v2-sregTM gives BaSrZrMnO6 [F-43m] (spins up-up-down) a total magnetic moment per atom of 0.10 μB/atom. PBEsol+SOC predicts that USn [R-3m] has a total magnetic moment per atom of 0.89 μB/atom. hybrid DFT (HSE06) gives MnFe$_3$Ni$_{12}$ [P4/mmm, No. 123] ([110] axis strained uniaxially by -0.5%) a total magnetic moment per atom of 1.47 μB/atom. WC predicts that HgFe [P4/mmm] (remark: not the ground state) has a total magnetic moment per atom of 0.00 μB/atom. hybrid DFT (HSE06) gives Co2Ag2Ir3 [Cm] (-1.6% biaxial strain in the (001) plane) (remark: doubtful: the cell isn't fully relaxed) a total magnetic moment per atom of 0.83 μB/atom. DFT-PBEsol predicts that Fe$_2$Mo [P6$_3$/mmc, No. 194] (+1.5% (11$\bar{2}$0) biaxial strain, out-of-plane dimension fixed) (remark: doubtful) has a total magnetic moment per atom of 0.40 μB/atom. DFT-PBEsol predicts that Co$_5$Si$_3$ [Cmmm, No. 65] has a total magnetic moment per atom of 0.08 μB/atom. DFT (r2SCAN) predicts that ThMn$_2$Si$_2$ [I4/mmm, No. 139] (spin spiral with a rotation angle of 120°) has a total magnetic moment per atom of 0.00 μB/atom. PBEsol+SOC gives FeNi$_3$S$_4$ [P$\bar{4}$3m, No. 215] a total magnetic moment per atom of 0.06 μB/atom. hybrid DFT (HSE06) predicts that Fe$_5$In$_2$Si [Fmmm, No. 69] (remark: not the ground state) has a total magnetic moment per atom of 1.24 μB/atom. LDA (VWN) gives PuZn2 [Fd-3m] a total magnetic moment per atom of 1.78 μB/atom. r²SCAN+D3(BJ) gives VSeTe [P$\bar{3}$m1, No. 164] (in the MoSeTe lattice) a total magnetic moment per atom of 0.34 μB/atom.